{"formula": "Mn2STe", "sg": "Pm", "xc": "HSE", "net spin moment [μ_B/atom]": 0.0}